First-principles data

crystal	system	functional	remark	zero-point energy [eV]
gaseous Nb(iPr)F4	name: tetrafluoro(isopropyl)niobium	ωB97X-D3(BJ)	-	2.795
gaseous SeCl(OtBu)⁻	doublet, anion of: (tert-butoxo)chloroselenium	ωB97X-D3(BJ)	-	3.433
gaseous SbCl3(OMe2)⁺	doublet, cation of: trichloro(dimethyl ether)antimony	ωB97X-D3(BJ)	-	2.337
gaseous ScCl2(NEt2)⁻	doublet, anion of: dichloro(diethylamido)scandium	ωB97X-D3(BJ)	-	3.800
gaseous Mo(CO)5(PH3)⁻	doublet, in loosely held pieces, anion of: pentacarbonyl(phosphine)molybdenum	ωB97X-D3(BJ)	-	1.766
gaseous NbCl5(NMe3)⁻	doublet, anion of: pentachloro(trimethylamine)niobium	ωB97X-D3(BJ)	-	3.561
gaseous MoCl2(NCMe)2⁻	doublet, rearranged, anion of: bis(acetonitrile)dichloromolybdenum	ωB97X-D3(BJ)	-	2.620
gaseous VHEt3	name: triethylhydridovanadium	ωB97X-D3(BJ)	-	5.377
gaseous BMe3(NHMe2)	name: (dimethylamine)trimethylboron	ωB97X-D3(BJ)	-	5.801
gaseous Hf(OMe)3(OSiMe3)⁺	doublet, cation of: trimethoxo(trimethylsiloxo)hafnium	ωB97X-D3(BJ)	-	6.498
gaseous Ti(CF3)4	name: tetrakis(trifluoromethyl)titanium	ωB97X-D3(BJ)	-	1.418
gaseous Cu(hfac)2	name: bis(hexafluoroacetylacetonato)copper	ωB97X-D3(BJ)	-	3.725
gaseous NbF5(SMe2)⁻	doublet, anion of: (dimethyl sulfide)pentafluoroniobium	ωB97X-D3(BJ)	-	2.398
gaseous TeMe(OSiMe3)⁻	doublet, anion of: methyl(trimethylsiloxo)tellurium	ωB97X-D3(BJ)	-	4.100
gaseous MgPh2⁻	doublet, anion of: diphenylmagnesium	ωB97X-D3(BJ)	-	4.889
gaseous La(NH2)(NEtMe)2⁺	doublet, cation of: amidobis(ethylmethylamido)lanthanum	ωB97X-D3(BJ)	-	6.599
gaseous Se(NH2)(NHtBu)⁻	doublet, anion of: amido(tert-butylamido)selenium	ωB97X-D3(BJ)	the ion is at best metastable	4.398
gaseous BH2(NiPr2)⁺	doublet, cation of: (diisopropylamino)borane	ωB97X-D3(BJ)	-	5.889
gaseous NbF5(thf)⁻	doublet, anion of: pentafluoro(tetrahydrofuran)niobium	ωB97X-D3(BJ)	-	3.532
gaseous Cr(CO)5(SMe2)⁻	doublet, in loosely held pieces, anion of: pentacarbonyl(dimethyl sulfide)chromium	ωB97X-D3(BJ)	-	3.230
gaseous RuH(hfac)(CO)2⁻	doublet, anion of: dicarbonyl(hexafluoroacetylacetonato)hydridoruthenium	ωB97X-D3(BJ)	-	2.481
gaseous NbCl5(C2H4)	name: pentachloro(ethylene)niobium	ωB97X-D3(BJ)	-	1.674
gaseous InCl2(hfac)⁺	doublet, cation of: dichloro(hexafluoroacetylacetonato)indium	ωB97X-D3(BJ)	-	1.868
gaseous B(NH2)(NHtBu)2	name: aminobis(tert-butylamino)borane	ωB97X-D3(BJ)	-	8.448
gaseous SeCl(OSiMe3)⁻	doublet, anion of: chloro(trimethylsiloxo)selenium	ωB97X-D3(BJ)	-	3.147
gaseous La(NCO)3⁺	doublet, cation of: tris(isocyanato)lanthanum	ωB97X-D3(BJ)	-	1.032
gaseous Co(CO)(NO)(PMe3)	name: carbonyl(nitrosyl)(trimethylphosphine)cobalt	ωB97X-D3(BJ)	-	3.547